MACE-MPA-0 (machine-learned potential) predicts that Y2SeTe2 (P-6m2, hexagonal) has a ΔHf of -1.4 eV atom⁻¹.

PBE gives CoFe2Lu2Si5 (Ibam, orthorhombic) a ΔHf of -0.7 eV atom⁻¹.

PET-OMat-S (machine-learned potential) gives ordered Cd0.75Zn0.25 (Pm-3m, cubic) a ΔHf of 0.0 eV atom⁻¹.

Experimentally, SiC (P63mc) has a formation enthalpy of -65.2 kJ/mol (6H, 298 K). r2SCAN predicts that 6H-SiC (P63mc) (started as P63mc (form 2)) (remark: doubtful: it includes the strain energy of another functional's geometry) has a ΔHf of -0.4 eV atom⁻¹.

r2SCAN predicts that AlVNa2O4 (C2/m, monoclinic) (moments aligned ferromagnetically) (remark: doubtful: it includes the strain energy of another functional's geometry) has a ΔHf of -2.6 eV atom⁻¹.

PBEsol gives Sn2AlAgNa4 (C2/m, monoclinic) a ΔHf of -0.1 eV atom⁻¹.

PET-OMat-S (machine-learned potential) gives FeNi (Pm-3m) a ΔHf of 0.1 eV atom⁻¹.

PBE gives a sheet of NbWTiS6 a ΔHf of -1.0 eV atom⁻¹.

PBE+U gives FeTlO2F2 (P-1, triclinic) a ΔHf of -1.8 eV atom⁻¹.

PBE+rVV10L gives ordered ZnSe0.5Te0.5 (P3m1, trigonal) a ΔHf of -0.5 eV atom⁻¹.

PBE gives Sn8CoY2 (P4/mmm, tetragonal) a ΔHf of -0.3 eV atom⁻¹.

MS2 predicts that AgSb2Au (Cmmm, orthorhombic) (remark: doubtful: it includes the strain energy of another functional's geometry) has a ΔHf of 0.2 eV atom⁻¹.